DFT results

LaMnNi₄ (P6̄m2, No. 187) by r2SCAN -> density 8.06 g/cm³, energy above competing phases 47 meV/atom, cohesive energy 4.52 eV/atom, states at Fermi level 0.75 per eV per atom
Li₂ThTc₂O₇ (I4/mmm, No. 139) by r2SCAN -> density 6.55 g/cm³, energy above competing phases 155 meV/atom, cohesive energy 5.77 eV/atom
La₄Fe₃O₁₂ (C2, No. 5) by r2SCAN+U -> density 5.75 g/cm³, energy above competing phases 188 meV/atom
Si5Br12 (R3) by r2SCAN+D4 -> density 3.36 g/cm³, energy above competing phases 19 meV/atom
Cs₂NaCeBr₆ (Fm3̄m, No. 225) by r2SCAN -> density 3.92 g/cm³, energy above competing phases 0 meV/atom, cohesive energy 3.54 eV/atom
CaYTi₂O₆ (R3, No. 146), spin-restricted by r2SCAN -> density 4.37 g/cm³, cohesive energy 6.64 eV/atom, states at Fermi level 1.008 per eV per atom
MgMn₂N₂ (C2/m, No. 12) by r2SCAN+rVV10 -> density 5.03 g/cm³, energy above competing phases 65 meV/atom, cohesive energy 4.35 eV/atom, states at Fermi level 0.31 per eV per atom
Ti₆ZnTe (Pm3̄, No. 200) by r2SCAN -> density 5.91 g/cm³, energy above competing phases 44 meV/atom, cohesive energy 4.22 eV/atom, states at Fermi level 1.04 per eV per atom
V2O(PO4) (I41/amd) by r2SCAN+rVV10 -> density 3.97 g/cm³, energy above competing phases -2 meV/atom, cohesive energy 6.03 eV/atom, states at Fermi level 0.14 per eV per atom
potassium hexafluorotantalate (Cmcm, No. 63) by PBE -> density 2.51 g/cm³, energy above competing phases 12 meV/atom, cohesive energy 5.27 eV/atom
Pt₆Be₂Al₇ (R3̄, No. 148) by r2SCAN -> density 10.08 g/cm³, energy above competing phases 38 meV/atom, cohesive energy 5.42 eV/atom, states at Fermi level 0.24 per eV per atom
zirconium monoarsenide (P6₃/mmc, No. 194) by r2SCAN+rVV10 -> density 6.65 g/cm³, energy above competing phases 67 meV/atom, cohesive energy 5.81 eV/atom, states at Fermi level 0.53 per eV per atom
CuNbCl₆ (R3, No. 146) by r2SCAN+rVV10 -> density 3.21 g/cm³, energy above competing phases 5 meV/atom, cohesive energy 3.68 eV/atom
Th₂Pt₂In (Cmmm, No. 65) by r2SCAN -> density 13.03 g/cm³, energy above competing phases 80 meV/atom, cohesive energy 6.25 eV/atom, states at Fermi level 0.73 per eV per atom
KSmF4 (Pnma) by r2SCAN0 -> density 5.10 g/cm³, energy above competing phases -29 meV/atom
Y₂Ta₂WSi₄ (P2₁/c, No. 14), spin-restricted by PBE -> density 8.81 g/cm³, cohesive energy 6.40 eV/atom, states at Fermi level 0.19 per eV per atom
tellurium dioxide (P4̄2₁m, No. 113) by r2SCAN+rVV10 -> density 5.23 g/cm³, cohesive energy 3.83 eV/atom; vs observed: TeO2 (P41212): cohesive energy = 241.8 kcal/mol; TeO2 (paratellurite, P41212): density = 5.99 g/cm³ (298 K)
Ho3Au3Sb4 (I-43d) by PBE -> density 10.73 g/cm³, energy above competing phases -51 meV/atom
Ag2CdSiPo4 (I-4) by r2SCAN+rVV10 -> density 7.24 g/cm³, energy above competing phases 114 meV/atom, cohesive energy 2.75 eV/atom
BaYFe₄O₇ (P2₁, No. 4) by r2SCAN+U -> density 5.16 g/cm³, energy above competing phases 34 meV/atom
defect chalcopyrite CdGa2S4 (I-4) by r2SCAN+rVV10 -> density 4.03 g/cm³, energy above competing phases -29 meV/atom; vs observed: density = 4.03 g/cm³ (defect chalcopyrite)
KHSeO3 (P-1) by r2SCAN+rVV10 -> density 3.24 g/cm³, energy above competing phases 22 meV/atom, cohesive energy 3.73 eV/atom
Rb2Mn3S4 (Fmmm) by r2SCAN -> density 3.31 g/cm³, energy above competing phases 297 meV/atom, cohesive energy 3.57 eV/atom; vs observed: Rb2Mn3S4 (orthorhombic, Cs2Mn3S4 type, Ibam): density = 3.42 g/cm³ (single crystal, X-ray)
BeC₃N₂ (P2₁, No. 4) by r2SCAN -> density 2.57 g/cm³, cohesive energy 6.37 eV/atom, states at Fermi level 0.019 per eV per atom